Computed values

We ran DFT (r2SCAN) on IrCu8 (I4/mmm) and found that its permittivity at 633 nm (ε1) is -11 and its permittivity at 633 nm (ε2) is 20. We ran DFT (r2SCAN) on HfTaCAs (P63mc) and found that its permittivity at 633 nm (ε1) is -0.43 and its permittivity at 633 nm (ε2) is 19.